First-principles data

| formula | symmetry | system | theory | result | measured |
|---|---|---|---|---|---|
| Cs2TiCl6 | Fm-3m | - | PBEsol | crystal density 3.293 g/cm³; average nearest-neighbor distance ⟨d_NN⟩ 2.626 angstrom; average distance from the Ti site to its 6 nearest neighbors 2.344 angstrom | density = 3.28 g/cm³ (298 K) |
| trigonal Te | P3221 | +2.4% uniaxial strain along [0001] | r2SCAN | calculated E_gap 0.26 eV | unstrained Te (P3121): band gap = 0.33 eV (0 K) |